Simulation summary

| compound | system | method | remark | energy change per molecule on reaction of the gas with the uncoated surface (negative if energy is released) [eV] | area-normalised energy of reaction between the uncoated substrate and the vapour (negative when exothermic) [eV/nm²] | φ (uncoated substrate) [eV] |
|---|---|---|---|---|---|---|
| bare Cu(111) | ordered monolayer of the carboxylic acid C7H5F9O2 (R-COOH → RCOO* + ½ H2, R = 1H,1H,2H,2H-perfluorohexyl), 3.64 molecules per nm², 2 per cell | rev-vdW-DF2 | not checked against measurements | -0.99 | -3.6 | 5.05 |